Simulation summary

[scalar-relativistic r²SCAN] neutral Mo atom interacting with a neutral Lu atom in vacuum, lowest-energy state found, zero impact parameter, as a function of c.m. collision energy (remark: not checked against measurements): distance of closest approach at 1 eV = 1.878 Å, distance of closest approach at 3 eV = 1.774 Å, distance of closest approach at 10 eV = 1.594 Å, distance of closest approach at 30 eV = 1.391 Å, distance of closest approach at 100 eV = 1.147 Å, distance of closest approach at 300 eV = 0.928 Å
[scalar-relativistic PBE0] neutral Cr atom interacting with a neutral Zr atom in vacuum, lowest-energy state found, zero impact parameter, as a function of c.m. collision energy (remark: not checked against measurements): distance of closest approach at 1000 eV = 0.581 Å, distance of closest approach at 3000 eV = 0.4015 Å
[scalar-relativistic ωB97M-V] an isolated pair of neutral Ga and Nb atoms, lowest electronic state found, head-on collision, by centre-of-mass energy (remark: not checked against measurements): distance of closest approach at 1000 eV = 0.612 Å, distance of closest approach at 3000 eV = 0.4341 Å
[scalar-relativistic ωB97M-V] neutral S atom interacting with a neutral Ti atom in vacuum, lowest-energy state found, zero impact parameter, as a function of c.m. collision energy (remark: not checked against measurements): distance of closest approach at 1000 eV = 0.4568 Å, distance of closest approach at 3000 eV = 0.2986 Å
[scalar-relativistic r²SCAN] an isolated pair of neutral Ag and Hf atoms, lowest electronic state found, head-on collision, by centre-of-mass energy (remark: not checked against measurements; lacks spin-orbit coupling, which matters here): distance of closest approach at 1 eV = 2.035 Å, distance of closest approach at 3 eV = 1.907 Å, distance of closest approach at 10 eV = 1.689 Å, distance of closest approach at 30 eV = 1.453 Å, distance of closest approach at 100 eV = 1.186 Å
[scalar-relativistic LDA] homonuclear pair of neutral potassium atoms in isolation, lowest-energy state found, zero impact parameter, as a function of c.m. collision energy (remark: not checked against measurements): distance of closest approach at 1000 eV = 0.4673 Å, distance of closest approach at 3000 eV = 0.3031 Å
[scalar-relativistic LDA] an isolated pair of neutral W and Hg atoms, lowest electronic state found, head-on collision, by centre-of-mass energy (remark: not checked against measurements; lacks spin-orbit coupling, which matters here): distance of closest approach at 1 eV = 2.182 Å, distance of closest approach at 3 eV = 2.038 Å, distance of closest approach at 10 eV = 1.798 Å, distance of closest approach at 30 eV = 1.546 Å, distance of closest approach at 100 eV = 1.261 Å
[scalar-relativistic Hartree-Fock] neutral Al atom interacting with a neutral Sr atom in vacuum, lowest-energy state found, zero impact parameter, as a function of c.m. collision energy (remark: not checked against measurements): distance of closest approach at 1 eV = 2.460 Å, distance of closest approach at 3 eV = 2.143 Å, distance of closest approach at 10 eV = 1.730 Å, distance of closest approach at 30 eV = 1.378 Å, distance of closest approach at 100 eV = 1.031 Å, distance of closest approach at 300 eV = 0.736 Å
[scalar-relativistic Hartree-Fock] neutral V atom interacting with a neutral Hg atom in vacuum, lowest-energy state found, zero impact parameter, as a function of c.m. collision energy (remark: not checked against measurements): distance of closest approach at 1000 eV = 0.649 Å, distance of closest approach at 3000 eV = 0.4641 Å
[scalar-relativistic r²SCAN] neutral Sc atom interacting with a neutral As atom in vacuum, lowest-energy state found, zero impact parameter, as a function of c.m. collision energy (remark: not checked against measurements): distance of closest approach at 1 eV = 1.788 Å, distance of closest approach at 3 eV = 1.706 Å, distance of closest approach at 10 eV = 1.529 Å, distance of closest approach at 30 eV = 1.296 Å, distance of closest approach at 100 eV = 1.021 Å, distance of closest approach at 300 eV = 0.768 Å
[scalar-relativistic LDA] an isolated pair of neutral Rh and Au atoms, lowest electronic state found, head-on collision, by centre-of-mass energy (remark: not checked against measurements): distance of closest approach at 1000 eV = 0.740 Å, distance of closest approach at 3000 eV = 0.544 Å
[scalar-relativistic LDA] an isolated pair of neutral Co and Ir atoms, lowest electronic state found, head-on collision, by centre-of-mass energy (remark: not checked against measurements; lacks spin-orbit coupling, which matters here): distance of closest approach at 1 eV = 1.585 Å, distance of closest approach at 3 eV = 1.538 Å, distance of closest approach at 10 eV = 1.429 Å, distance of closest approach at 30 eV = 1.270 Å, distance of closest approach at 100 eV = 1.057 Å
[scalar-relativistic LDA] neutral Zr atom interacting with a neutral Xe atom in vacuum, lowest-energy state found, zero impact parameter, as a function of c.m. collision energy (remark: not checked against measurements): distance of closest approach at 1 eV = 2.371 Å, distance of closest approach at 3 eV = 2.167 Å, distance of closest approach at 10 eV = 1.886 Å, distance of closest approach at 30 eV = 1.596 Å, distance of closest approach at 100 eV = 1.267 Å, distance of closest approach at 300 eV = 0.973 Å
[scalar-relativistic PBE0] neutral B atom interacting with a neutral Hf atom in vacuum, lowest-energy state found, zero impact parameter, as a function of c.m. collision energy (remark: not checked against measurements): distance of closest approach at 1000 eV = 0.4117 Å, distance of closest approach at 3000 eV = 0.2685 Å
[scalar-relativistic ωB97M-V] neutral N atom interacting with a neutral As atom in vacuum, lowest-energy state found, zero impact parameter, as a function of c.m. collision energy (remark: not checked against measurements): distance of closest approach at 1000 eV = 0.3884 Å, distance of closest approach at 3000 eV = 0.2432 Å
[scalar-relativistic Hartree-Fock] neutral Pb atom interacting with a neutral Bi atom in vacuum, lowest-energy state found, zero impact parameter, as a function of c.m. collision energy (remark: not checked against measurements): distance of closest approach at 300 eV = 1.099 Å, distance of closest approach at 1000 eV = 0.832 Å, distance of closest approach at 3000 eV = 0.618 Å